First-principles data

[r2SCAN] ThNiP2 [P4/nmm] (remark: the magnetic order is undecided): maximum local magnetic moment = 0.24 μ_B, saturation magnetic polarisation Js = 0.00 T, abs(P(EF)) = 0.0 %, lowest energy among non-FM spin configurations, referenced to FM = -0.6 meV per magnetic atom
[r2SCAN+rVV10] lithium niobate-type iron(II) titanate: crystal density = 4.93 g/cc, decomposition energy ΔEd (compound minus competing phases) = 40 meV atom⁻¹, crystal binding energy relative to isolated atoms = 6.25 eV/atom [expt.: density = 4.9 g/cm³ (wangdaodeite (LiNbO3 type))]
[r2SCAN+U] Cl11Fr7Ni2 [C2/m, #12]: maximum local magnetic moment = 1.66 μ_B, saturation magnetic polarisation Js = 0.00 T, lowest energy among non-FM spin configurations, referenced to FM = -7 meV per magnetic atom
[r2SCAN+U] Rb2MnPdF6 [P4/mmm]: maximum local magnetic moment = 4.17 μ_B, saturation magnetic polarisation Js = 0.00 T, lowest energy among non-FM spin configurations, referenced to FM = -212 meV per magnetic atom
[r2SCAN+rVV10] I4Li6O [Im-3m, #229]: volume per atom = 26 Å³ per atom
[r2SCAN+rVV10] Cs2NaVS4 [Fddd] (remark: the crystal is unstable): reaction energy for loss of solid sulfur = 0.21 eV per S atom
[r2SCAN] NaAu2 [P63/mmc]: total magnetic moment per atom = 0.0 μB per atom
[PBEsol] Li4Ba5Cd2S9 [R3m]: total magnetic moment per atom = 0.0 μB per atom
[r2SCAN] Pt2ScY [P21/m, #11]: formation energy = -1.3 eV/atom
[r2SCAN+rVV10] Ca2BeN2 [Ibam]: computed band-gap energy = 1.9 eV
[HSE06] Bi2AuO4I [C2/m]: computed minimum vertical gap between the valence and conduction bands = 2.55 eV
[HSE06] PbO [Aem2]: computed band-gap energy = 2.5 eV [expt.: PbO (α, P4/nmm): band gap = 1.96 eV (direct)]
[r2SCAN] Rb3NaO [P63/mmc]: volume per atom = 50 Å³ per atom
[r2SCAN+rVV10] CuNaTe3Zr [Pnma, #62]: volume per atom = 27 Å³ per atom
[r2SCAN] Tc3W [P63/mmc, #194]: computed band-gap energy = 0.0 eV
[HSE06] AgCl6Kr2Ta [Fm-3m, #225]: computed minimum vertical gap between the valence and conduction bands = 3.97 eV
[r2SCAN] Ir2Mg5Pt [I41/amd, #141]: total magnetic moment per atom = 0.0 μB per atom
[PBE] B4Ti3 [Immm, #71]: modulus of rigidity = 214.9 GPa, E = 489 GPa
[r2SCAN] ordered MnCr2Se0.5S3.5 [R3m, #160]: volume per atom = 19 Å³ per atom
[PBE] ordered K0.5Na0.5MgF3 [Fm-3m, #225]: crystal density = 2.90 g/cc, decomposition energy ΔEd (compound minus competing phases) = 24 meV atom⁻¹, crystal binding energy relative to isolated atoms = 4.41 eV/atom
[PBE] Ba2S4Sn [Ama2, #40]: crystal density = 3.96 g/cc, decomposition energy ΔEd (compound minus competing phases) = -17 meV atom⁻¹, crystal binding energy relative to isolated atoms = 4.19 eV/atom [expt.: Ba2S4Sn (α, monoclinic, P21/c): density = 4.09 g/cm³ (directly measured density)]
[r2SCAN] C4K3N4O2Tc [P-1, #2]: total magnetic moment per atom = 0.0 μB per atom
[a study of an altermagnet's splitting in HSE06 (with r2SCAN+U's k-mesh correction)] CrF7Fe [Imma, #74]: average altermagnetic spin splitting (HSE06) = 0.028 eV
[HSE06, on the structure from HSE06] CaBe2N2 [P-3m1]: ion-clamped dielectric constant from the HSE06 hybrid functional = 4.94